DFT results

1. ordered In0.5Al0.5O (space group R-3m), germanium replacing aluminum, 1 in 7: SG4 calculated occupied-unoccupied gap 0.000 eV
2. SrAl4O7 (strontium dialuminate) (space group C2/c), copper replacing aluminum (site 2 of 2), 1 in 16: DD-RSH-CAM calculated occupied-unoccupied gap 5.652 eV, total spin magnetic moment of the cell 2 μB, highest spin magnetic moment among all atomic sites 1.434 μB
3. rock-salt barium oxide, silicon replacing oxygen, 12.5% Si: WC calculated occupied-unoccupied gap 0.000 eV
4. ordered Cd0.75Zn0.25S0.75Te0.25 (space group P3m1): HSEsol calculated occupied-unoccupied gap 0.486 eV
5. Hg2BeTe3 (space group P3m1): r2SCAN meta-GGA calculated occupied-unoccupied gap 0.102 eV
6. β-magnesium molybdate (space group C2/m), copper replacing molybdenum (site 1 of 2), 1 in 4: HSE06 hybrid DFT calculated occupied-unoccupied gap 1.629 eV, total spin magnetic moment of the cell 3 μB, highest spin magnetic moment among all atomic sites 0.932 μB
7. scheelite-type zirconium silicate, iron replacing silicon, 1 in 8: DD-RSH-CAM calculated occupied-unoccupied gap 2.315 eV, total spin magnetic moment of the cell 4 μB, highest spin magnetic moment among all atomic sites 3.828 μB
8. Ga3N2P (space group Imm2), tellurium replacing phosphorus, 1 in 5: r2SCAN+D3(BJ)+SOC calculated occupied-unoccupied gap 0.000 eV
9. Hf2TiPd4As4 (space group P1): HSE06 hybrid DFT calculated occupied-unoccupied gap 0.000 eV
10. ordered In0.625Al0.375As (space group R3m), sulfur replacing arsenic (site 3 of 8), 1 in 24: DFT-LDA calculated occupied-unoccupied gap 0.000 eV
11. Zn2SnCdTe4 (space group I-4), gallium replacing cadmium, 1 in 4: HSE06 hybrid DFT calculated occupied-unoccupied gap 0.000 eV
12. ilmenite lithium niobate, zinc replacing niobium, 25% Zn: DD-r2SCANH calculated occupied-unoccupied gap 3.171 eV, total spin magnetic moment of the cell 3 μB, highest spin magnetic moment among all atomic sites 0.930 μB
13. ordered Sn0.5Ge0.5 (space group P-6m2), neutral tin on the germanium site (site 1 of 3), 36-atom cell: rSCAN calculated occupied-unoccupied gap 0.000 eV
14. SnPb4Se2Te3 (space group Fmm2): r2SCAN meta-GGA calculated occupied-unoccupied gap 0.180 eV
15. SnGe5 (space group P6_3mc), bismuth replacing germanium (site 4 of 5), 1 in 40: OFR2 calculated occupied-unoccupied gap 0.000 eV
16. CuAsTe3 (space group P2_1): DFT (PBEsol) calculated occupied-unoccupied gap 0.000 eV
17. RuLa2BaO6 (space group R-3), lutetium replacing lanthanum, 1 in 8: HISS calculated occupied-unoccupied gap 3.172 eV, total spin magnetic moment of the cell 8 μB, highest spin magnetic moment among all atomic sites 1.444 μB
18. HfS3 (space group P21/m), Ni substituting for Hf, 1 in 8: CAM-B3LYP calculated occupied-unoccupied gap 3.141 eV
19. Al5Mn (space group P-62m): BEEF-vdW calculated occupied-unoccupied gap 0.000 eV
20. ordered Cs0.5Rb1.5KAs (space group P3m1): BLYP+D3(BJ) calculated occupied-unoccupied gap 0.085 eV
21. TaNbAsP (space group P1), Ge substituting for P (next to 2 Nb and 4 Ta), 1 in 12: DFT (PBEsol) calculated occupied-unoccupied gap 0.000 eV
22. InSc6YN8 (space group P4/mmm): DFT (PBEsol) calculated occupied-unoccupied gap 0.094 eV
23. CuMgAs (space group Pnma): DFT (PBEsol) calculated occupied-unoccupied gap 0.000 eV
24. Li2B2S5 (space group Cmcm), Bi substituting for S (site 1 of 3), 1 in 30: TM calculated occupied-unoccupied gap 0.520 eV